{"formula": "Mg2Y3Au3In", "sg": "Cm, #8", "case": "substitutional Hg on the Au site (next to 2 In, 4 Mg and 3 Y), 1 in 9", "xc": "r2SCAN", "substitution energy [eV]": 0.8}
{"formula": "germanium(IV) sulfide (GeS2)", "sg": "P42/nmc, #137", "xc": "r²SCAN+D3(BJ)", "stiffness matrix element C44 [GPa]": 4.45}
{"formula": "Co7Cu", "sg": "R-3m, #166", "xc": "PBEsol", "average DOS within approximately ±0.4 eV of the Fermi level [states/eV per atom]": 1.058, "electron spin polarization in an energy window around E_F [%]": -58.41, "maximum spin magnetic moment on a single atom [μB]": 1.644}
{"formula": "Zr2PdAl", "sg": "P4/mmm, #123", "case": "substitutional Hf on the Zr site, 1 in 16", "xc": "HSE06", "average DOS within approximately ±0.4 eV of the Fermi level [states/eV per atom]": 0.601}
{"formula": "Nb2CuZn3", "sg": "P63/mmc, #194", "case": "substitutional Li on the Zn site, 1 in 18", "xc": "HSE06", "average DOS within approximately ±0.4 eV of the Fermi level [states/eV per atom]": 0.652}
{"formula": "Mo3S5Te", "case": "substitutional I on the S site (site 3 of 5) in a sheet, 1 in 15", "xc": "r2SCAN", "remark": "doubtful", "CBM depth below vacuum [eV]": 4.2}
{"formula": "Pd8In", "sg": "I4/mmm", "case": "(110) surface, 11.8 Å film", "xc": "PET-OMAD-S (machine-learned potential)", "γ_surf [J/m^2]": 1.8}
{"formula": "(100) CsNa2CuS2 surface", "sg": "I4/mmm, #139", "case": "9.9 Å film", "xc": "SevenNet-0 (machine-learned potential)", "γ_surf [J/m^2]": 0.2}
{"formula": "TiV2Sn", "sg": "P42/mmc, #131", "xc": "r2SCAN", "formation energy from the elements [eV atom⁻¹]": -0.1}
{"formula": "Y4S3O4", "sg": "Amm2", "case": "neutral Y vacancy (site 2 of 3), 33-atom cell, from the pure elements", "xc": "BEEF-vdW", "remark": "doubtful: it includes the strain energy of another functional's geometry", "formation energy [eV]": 10.5}
{"formula": "LuScPd2", "sg": "Immm, #71", "xc": "PBEsol+DMFT", "largest long-lived d-shell local moment in the paramagnetic state [μB]": 0.000, "maximum equal-time d-shell moment [μB]": 0.760, "m*/m_band": 1.007}
{"formula": "CaLa2Se4", "sg": "P2/m, #10", "case": "neutral Se vacancy (5-fold site), 28-atom cell", "xc": "PBEsol", "remark": "doubtful: the moment doesn't fit the electron count, so bands are partly filled on this k-mesh", "total magnetization of the cell [μB]": 1.333, "maximum spin magnetic moment on a single atom [μB]": 0.093}
{"formula": "Ca2MnI6", "sg": "R-3, #148", "case": "ultrathin sheet, 1 layer", "xc": "optB88-vdW", "maximum spin magnetic moment on a single atom [μB]": 4.590}
{"formula": "FePt6Ni5", "sg": "Cmmm, #65", "xc": "r2SCAN", "unit cell dimension a [Å]": 3.836, "lattice parameter b [Å]": 11.49, "unit cell dimension c [Å]": 7.211}
{"formula": "Mg7PTe8", "sg": "P1", "case": "middle pair", "xc": "r2SCAN", "remark": "doubtful: a label or description may not fit the structure that was computed", "energy of the pair relative to the two isolated defects [eV]": -0.723}
{"formula": "Ir2Co2PtAl5", "sg": "P-1, #2", "case": "substitutional Pb on the Al site (next to 6 Al, 3 Co, 4 Ir and 1 Pt), 1 in 15", "xc": "HSE06", "average DOS within approximately ±0.4 eV of the Fermi level [states/eV per atom]": 0.220}
{"formula": "V4MoMn5", "sg": "P4/mmm", "xc": "r2SCAN", "calculated bandgap energy [eV]": 0.0}
{"formula": "Sn3Ge2S5Se5", "sg": "Cm, #8", "case": "ultrathin sheet, 1 layer", "xc": "rVV10", "remark": "doubtful", "CBM depth below vacuum [eV]": 5.7}
{"formula": "ScTeI", "sg": "Pmmn, #59", "case": "ultrathin sheet, 2 layers", "xc": "mTASK", "CBM depth below vacuum [eV]": 3.7}
{"formula": "As2Se3", "sg": "C2/m", "case": "Re substituting for As (6-fold site), 1 in 12", "xc": "HSE06", "calculated largest gap near E_F [eV]": 0.404, "calculated HOMO-LUMO energy gap ΔE_HL [eV]": 0.404, "total magnetization of the cell [μB]": 2, "maximum spin magnetic moment on a single atom [μB]": 1.339, "measured": "undoped As2Se3 (amorphous): optical gap 1.8 eV (300 K, optical absorption)"}
{"formula": "tin sesquioxide (Sn2O3)", "case": "substitutional P on the Sn site (6-fold site) in a sheet, 1 in 12", "xc": "WC", "remark": "doubtful", "total magnetization of the cell [μB]": 0.333, "maximum spin magnetic moment on a single atom [μB]": 0.020}
{"formula": "NbW6Mo", "sg": "P4/mmm, #123", "case": "substitutional Sc on the Nb site, 1 in 4", "xc": "r²SCAN+SOC", "remark": "doubtful: it includes the strain energy of another functional's geometry", "substitution energy [eV]": 0.8}
{"formula": "MnRh5In4", "sg": "P4/mmm", "case": "(101) surface, 12.4 Å film", "xc": "HSE06", "work function φ [eV]": 3.7}
{"formula": "Hf2PtNiSi2", "sg": "R3m", "case": "Ag substituting for Pt, 1 in 4", "xc": "MS-B86bl", "remark": "doubtful: it includes the strain energy of another functional's geometry", "substitution energy [eV]": 3.4}